Cu2KRbTe2 (#164) by r2SCAN meta-GGA -> modulus of elasticity in shear 21 GPa, Young's modulus E 51 GPa
Cs2La3Y3Ge5Se7 (P1) by r2SCAN meta-GGA -> modulus of elasticity in shear 18 GPa, Young's modulus E 46 GPa